PtSSe5Sn2 (Cm) was studied in HSE06+D3(BJ), where its computed Eg equals 1.20 eV.

Within PBEsol, Al4NbNi3Ru2 (P4mm) is found to have a volume per atom of 12.9 A^3/atom.

C2GeNi4Sc2Si (Amm2) was studied in HSE06, where its computed Eg equals 0.00 eV.

Hf3PtSb2Zr3 (P-62m) was studied in PBEsol, where its E_form equals -0.76 eV/atom.

Si3C2Ge (C222) (at 3 GPa) was studied in PBEsol, where its density of electronic states g(E) within roughly 0.4 eV on either side of the Fermi level equals 0.125 states/eV per atom.

ordered In0.5Ga0.5Se (P4/mmm) was studied in PET-OMat-S (machine-learned potential), where its volume per atom equals 23.9 A^3/atom.

Al4CuMo2Ni (Amm2) was studied in PET-OMat-S (machine-learned potential) (remark: doubtful: the cell is unstable against strain in DFT), where its K0 equals 151 GPa.

Within r2SCAN, FeGaU (P-62m) (+0.8% uniaxial strain along [0001]) (remark: doubtful) is found to have a magnetic moment of 0.20 μB/atom.